{"compound": "Hf6RuGa2", "space_group": "P-62m", "system": "neutral Hf on the Ga site (HfGa), cell size N_atoms = 27", "method": "hybrid DFT (HSE06)", "density of states within about 0.4 eV of the Fermi level [states/eV per atom]": 0.724}
{"compound": "WMo2O8", "space_group": "P-3m1", "method": "r2SCAN+rVV10", "density of states within about 0.4 eV of the Fermi level [states/eV per atom]": 0.272}
{"compound": "Sc2Rh5B2Ge", "space_group": "P4/mbm", "system": "As substituting for Ge, 1 in 4", "method": "r2SCAN+SOC", "density of states within about 0.4 eV of the Fermi level [states/eV per atom]": 0.255}
{"compound": "TaWMo2C4", "space_group": "P3m1", "system": "B substituting for C (next to 3 Ta and 3 W), 1 in 16", "method": "HSE12", "density of states within about 0.4 eV of the Fermi level [states/eV per atom]": 0.263}
{"compound": "Mg3Ni2In2", "space_group": "R-3m", "system": "neutral In vacancy, 28-atom cell", "method": "HSE12s", "density of states within about 0.4 eV of the Fermi level [states/eV per atom]": 0.293}
{"compound": "La2Au7Al3", "space_group": "P2/m", "system": "Pb-for-Al substitution (PbAl) (next to 2 Al and 6 Au), 1/6 substitution", "method": "OFR2", "density of states within about 0.4 eV of the Fermi level [states/eV per atom]": 0.436}
{"compound": "CaMgCu2P2", "space_group": "P-3m1", "method": "r2SCAN+rVV10", "density of states within about 0.4 eV of the Fermi level [states/eV per atom]": 0.079}
{"compound": "VHf4TaC6", "space_group": "P1", "system": "neutral vacant Hf site (Va_Hf) (site 4 of 4), cell size N_atoms = 36", "method": "mBEEF", "density of states within about 0.4 eV of the Fermi level [states/eV per atom]": 0.246}
{"compound": "T′-lanthanum copper oxide", "space_group": "I4/mmm", "method": "WC", "remark": "doubtful: the average over energy may be far from the value at the Fermi level itself, and can even change the other way", "density of states within about 0.4 eV of the Fermi level [states/eV per atom]": 0.263}
{"compound": "Ti2ZnSb3", "space_group": "P-4m2", "method": "SOGGA", "density of states within about 0.4 eV of the Fermi level [states/eV per atom]": 0.661}
{"compound": "Sc6Ru5Sn", "space_group": "C2/m", "system": "La-for-Sc substitution (LaSc) (9-fold site), 1/12 substitution", "method": "hybrid DFT (HSE06)", "density of states within about 0.4 eV of the Fermi level [states/eV per atom]": 0.327}
{"compound": "Ti4In2C", "space_group": "I4_1/amd", "method": "r2SCAN+rVV10", "density of states within about 0.4 eV of the Fermi level [states/eV per atom]": 0.719}
{"compound": "Ti3Ta4SiC4", "space_group": "P3m1", "method": "r2SCAN+SOC", "density of states within about 0.4 eV of the Fermi level [states/eV per atom]": 0.454}
{"compound": "ScCuGa2", "space_group": "Cmcm", "system": "Au-for-Cu substitution (AuCu), 1/8 substitution", "method": "DFT (PBEsol)", "density of states within about 0.4 eV of the Fermi level [states/eV per atom]": 0.397}
{"compound": "BaTiPt", "space_group": "P4/nmm", "method": "MS0", "density of states within about 0.4 eV of the Fermi level [states/eV per atom]": 1.092}
{"compound": "Ti2Zn5Sn", "space_group": "Pbam", "method": "HISS", "density of states within about 0.4 eV of the Fermi level [states/eV per atom]": 0.316}
{"compound": "CoSi", "space_group": "P21/c", "system": "Mn substituting for Co, 1 in 16", "method": "r2SCAN+rVV10", "density of states within about 0.4 eV of the Fermi level [states/eV per atom]": 0.251, "spin polarisation near the Fermi level [%]": -20.65, "net spin moment of the cell [μB]": 1.702, "largest spin moment on one atom [μB]": 1.033}
{"compound": "Ta6Ru7", "space_group": "R-3m", "system": "neutral vacant Ta site (VTa) (16-fold site), cell size N_atoms = 52", "method": "DFT (PBEsol)", "density of states within about 0.4 eV of the Fermi level [states/eV per atom]": 1.095}
{"compound": "NiAlS2", "space_group": "I-42d", "system": "Pt-for-Ni substitution (PtNi), 10% Pt substitution", "method": "DFT (LDA)", "density of states within about 0.4 eV of the Fermi level [states/eV per atom]": 0.657, "spin polarisation near the Fermi level [%]": -42.26, "net spin moment of the cell [μB]": 9.051, "largest spin moment on one atom [μB]": 0.775}
{"compound": "A15 Mo3Ge", "space_group": "Pm-3n", "system": "Hf-for-Mo substitution (HfMo), 1/24 substitution", "method": "DFT (r2SCAN)", "density of states within about 0.4 eV of the Fermi level [states/eV per atom]": 0.472}
{"compound": "Ti3Ir2NiInAl2", "space_group": "Amm2", "system": "neutral Ni-on-Ir antisite, 27-atom cell", "method": "rMS-RPBEl", "density of states within about 0.4 eV of the Fermi level [states/eV per atom]": 0.461}
{"compound": "LaN2", "space_group": "I4/mmm", "system": "C-for-N substitution (CN), 4.17% C substitution", "method": "HSE03", "remark": "doubtful: the cell isn't fully relaxed", "density of states within about 0.4 eV of the Fermi level [states/eV per atom]": 0.390}
{"compound": "In6Ga", "space_group": "C2/m", "system": "Si substituting for In (next to 2 Ga and 10 In), 1 in 24", "method": "DFT (PBEsol)", "remark": "doubtful", "density of states within about 0.4 eV of the Fermi level [states/eV per atom]": 0.419}
{"compound": "Sc8Si3Te4Se", "space_group": "R-3m", "system": "neutral vacant Sc site (VSc) (next to 3 Si and 3 Te), cell size N_atoms = 32", "method": "DFT (PBEsol)", "density of states within about 0.4 eV of the Fermi level [states/eV per atom]": 0.375}